DFT results

DFT-HSE06 gives MgCd4O5 (I-4, No. 82) (uniaxial strain ∥ [001]: -0.75%) a strain averaged over the two transverse directions of 0.336 %. r2SCAN+D3(BJ) predicts that hexagonal GaTe (P6_3/mmc, No. 194) (uniaxial strain ∥ [1-100]: -1.2%) has a strain averaged over the two transverse directions of 0.250 %. DFT-r2SCAN predicts that Na2LiRhCl6 (R3, No. 146) (uniaxial strain ∥ [0001]: +1.6%) has a strain averaged over the two transverse directions of -0.214 %. DFT-r2SCAN predicts that ScGaN2 (R-3m, No. 166) (uniaxial strain ∥ [0001]: +2%) has a strain averaged over the two transverse directions of -0.328 %. DFT-r2SCAN predicts that MgZn3O4 (P3m1, No. 156) (uniaxial strain ∥ [0001]: +2.25%) has a strain averaged over the two transverse directions of -0.742 %. DFT-r2SCAN gives In5N4P (R3m, No. 160) (uniaxial strain ∥ [0001]: -2.25%) a strain averaged over the two transverse directions of 0.614 %. DFT-r2SCAN predicts that wurtzite InN (P6_3mc, No. 186) (uniaxial strain ∥ [11-20]: -1.6%) has a strain averaged over the two transverse directions of 0.507 %. DFT-r2SCAN predicts that Ti2WIn (P4/mmm, No. 123) (uniaxial strain ∥ [110]: +2%) has a strain averaged over the two transverse directions of -0.581 %. r2SCAN+D3(BJ) gives Hf2NbSe2Te4 (P3m1, No. 156) (uniaxial strain ∥ [11-20]: +1.5%) a strain averaged over the two transverse directions of -0.306 %. DFT-HSE06 predicts that BaSrCa2P2O (I4mm, No. 107) (uniaxial strain ∥ [001]: +0.5%) has a strain averaged over the two transverse directions of -0.088 %. DFT-r2SCAN predicts that InGa3PSb3 (P3m1, No. 156) (uniaxial strain ∥ [0001]: -1%) has a strain averaged over the two transverse directions of 0.195 %. HSE06+D3 predicts that beta-InSe (uniaxial strain ∥ [1-100]: -1%) has a strain averaged over the two transverse directions of 0.183 %. r2SCAN+rVV10 predicts that SiC (P-6m2, No. 187) (uniaxial strain ∥ [0001]: -2%) has a strain averaged over the two transverse directions of 0.007 %. DFT-HSE06 predicts that Sc2InGaO6 (P-3m1, No. 164) (uniaxial strain ∥ [0001]: -2%) has a strain averaged over the two transverse directions of 0.396 %. DFT-HSE06 predicts that AuIrS2 (R-3m, No. 166) (uniaxial strain ∥ [0001]: -1%) has a strain averaged over the two transverse directions of 0.376 %. r2SCAN+rVV10 gives r-BN (R3m) (+3% uniaxial strain along [11-20]) a strain averaged over the two transverse directions of -0.309 %. DFT-HSE06 gives NaLi2MoF6 (R-3, No. 148) (uniaxial strain ∥ [0001]: -3%) a strain averaged over the two transverse directions of 1.039 %. DFT-r2SCAN gives trigonal BaSi2 (P-3m1, No. 164) (uniaxial strain ∥ [0001]: -2.4%) a strain averaged over the two transverse directions of 0.393 %. r2SCAN+D3(BJ) predicts that Sn3SeS5 (R3) (-1.5% uniaxial strain along [11-20]) has a strain averaged over the two transverse directions of 0.398 %. DFT-r2SCAN predicts that Hf2V3Pt (R-3m, No. 166) (uniaxial strain ∥ [0001]: +1.5%) has a strain averaged over the two transverse directions of -0.495 %. DFT-r2SCAN predicts that LiNbO3-type ZnTiO3 (R3c, No. 161) (uniaxial strain ∥ [0001]: -4.5%) has a strain averaged over the two transverse directions of 1.134 %. DFT-r2SCAN gives HfAlC2 (P4/mmm, No. 123) (uniaxial strain ∥ [001]: +2.4%) a strain averaged over the two transverse directions of -0.508 %. DFT-r2SCAN gives Hf2GeN4 (I-42d, No. 122) (uniaxial strain ∥ [001]: -2.4%) a strain averaged over the two transverse directions of 0.587 %. DFT-r2SCAN predicts that MgGeN2 (P3m1, No. 156) (uniaxial strain ∥ [0001]: -1%) has a strain averaged over the two transverse directions of 0.191 %. r2SCAN+D3(BJ) gives HfTi4S4Se6 (P3m1, No. 156) (uniaxial strain ∥ [1-100]: -2.4%) a strain averaged over the two transverse directions of 0.503 %. DFT-HSE06 gives Zn5S2SeTe2 (R3m, No. 160) (uniaxial strain ∥ [1-100]: +1.5%) a strain averaged over the two transverse directions of -0.405 %. DFT-HSE06 predicts that In4P3As (P3m1, No. 156) (uniaxial strain ∥ [0001]: +0.8%) has a strain averaged over the two transverse directions of -0.170 %. DFT-r2SCAN gives Cs2PbCl2At2 (I4/mmm, No. 139) (uniaxial strain ∥ [110]: -1%) a strain averaged over the two transverse directions of 0.282 %. DFT-r2SCAN gives Sc3Co2Ga (P4/mmm) (-3.6% uniaxial strain along [001]) a strain averaged over the two transverse directions of 1.176 %. DFT-HSE06 predicts that SrRuTeO6 (P312, No. 149) (uniaxial strain ∥ [0001]: -0.8%) has a strain averaged over the two transverse directions of 0.121 %. DFT-PBEsol gives Sc2InAlN4 (R-3m, No. 166) (uniaxial strain ∥ [0001]: -1%) a strain averaged over the two transverse directions of 0.195 %. DFT-r2SCAN gives MoPt2Au2 (P-3m1, No. 164) (uniaxial strain ∥ [1-100]: +2%) a strain averaged over the two transverse directions of -0.832 %.